Computed values

## orthorhombic TiRh (Pmma)
N12 results
enthalpy of formation: -0.71 eV/atom
measured: TiRh (phase not stated): formation enthalpy = -143 kJ/mol (calorimetry at 1400 K, high-temperature mixing calorimetry)

## rhombohedral cesium hexafluoroosmate(V) (R-3m)
PBEsol results
remark: doubtful: two programs disagree under PBEsol
enthalpy of formation: -2.15 eV/atom

## tetragonal CoPt3 (P4/nmm)
r2SCAN results
remark: doubtful: it includes the strain energy of another functional's geometry
enthalpy of formation: -0.03 eV/atom

## orthorhombic Na2SiAsP (Ima2)
HSE06 results
enthalpy of formation: -0.45 eV/atom

## monoclinic Ga2AlPSe3 (Cm)
r2SCAN results
enthalpy of formation: -0.73 eV/atom

## tetragonal Li2TlICl2 (I-42m)
MS2 results
remark: doubtful: it includes the strain energy of another functional's geometry
enthalpy of formation: -1.44 eV/atom

## tetragonal Pb3Mg2S5 (I4/mmm)
r2SCAN results
enthalpy of formation: -0.99 eV/atom

## hexagonal Ti5AlC2 (P-6m2)
PBEsol results
enthalpy of formation: -0.63 eV/atom

## hexagonal antimony selenobromide (P63mc)
r2SCAN+D3(BJ) results
enthalpy of formation: -0.55 eV/atom

## tetragonal ScAuAg (P4/mmm)
r2SCAN results
enthalpy of formation: -0.62 eV/atom

## orthorhombic CoPtNi2Si4 (Amm2), ordering with Amm2 symmetry, 50% of pairs unlike
optB86b-vdW results
remark: doubtful: it includes the strain energy of another functional's geometry
enthalpy of formation: -0.33 eV/atom

## YHf4Ni5 (P4/mmm)
LDA results
remark: doubtful: it includes the strain energy of another functional's geometry
enthalpy of formation: -0.42 eV/atom

## tetragonal Ti3NbAl2 (P4/mmm)
r2SCAN results
enthalpy of formation: -0.30 eV/atom

## trigonal Hg2Mg2SSe3 (P3m1)
r2SCAN results
enthalpy of formation: -0.86 eV/atom

## orthorhombic Co2PtIr2Al3 (Pmm2)
MACE-MPA-0 (machine-learned potential) results
enthalpy of formation: -0.48 eV/atom

## trigonal TaNbN2 (P-3m1)
r2SCAN results
enthalpy of formation: -1.13 eV/atom

## monoclinic PdAg2F5 (C2/m)
SevenNet-l3i5 (machine-learned potential) results
enthalpy of formation: -1.21 eV/atom

## Ti15Cd6Bi2As (Fmmm)
r2SCAN+D3(BJ)+SOC results
remark: doubtful: it includes the strain energy of another functional's geometry
enthalpy of formation: -0.16 eV/atom

## orthorhombic Co6CuNi5 (Immm)
r2SCAN results
enthalpy of formation: 0.01 eV/atom

## orthorhombic MgTi4N5 (Immm)
PBEsol results
enthalpy of formation: -1.75 eV/atom

## monoclinic HfTi2N3 (C2/m)
r2SCAN results
enthalpy of formation: -1.97 eV/atom

## ZnSc2HfO6 (P-6m2)
PBEsol results
enthalpy of formation: -2.96 eV/atom

## hexagonal Zr3Ru3Si2Ge (P-62c)
r2SCAN results
enthalpy of formation: -0.96 eV/atom

## tetragonal Cd4MgO5 (I4/m)
MACE-MPA-0 (machine-learned potential) results
enthalpy of formation: -1.45 eV/atom

## Pb5Ge6C (Pm)
PET-OMAD-S (machine-learned potential) results
remark: doubtful: it relaxed to a cell whose proportions differ from the given one's by over 8%
enthalpy of formation: 0.34 eV/atom

## monoclinic InGaAl4Sb4As2 (Cm)
r2SCAN results
enthalpy of formation: -0.31 eV/atom

## cubic Nb6WSi (Pm-3)
HSE06 results
enthalpy of formation: -0.24 eV/atom

## tetragonal Ge3Sn2Se5 (I4/mmm)
r2SCAN results
enthalpy of formation: -0.23 eV/atom

## trigonal PtCu2Al3 (P-3m1)
LAK results
enthalpy of formation: -0.51 eV/atom

## monoclinic Be2ZnHg5S8 (C2)
SG4 results
enthalpy of formation: -0.40 eV/atom

## rhombohedral Ba2OsBiO6 (R-3)
MACE-MPA-0 (machine-learned potential) results
enthalpy of formation: -1.97 eV/atom

## Zr2IrNi3 (R-3m)
vdW-DF-C09 results
remark: doubtful: it includes the strain energy of another functional's geometry
enthalpy of formation: -0.58 eV/atom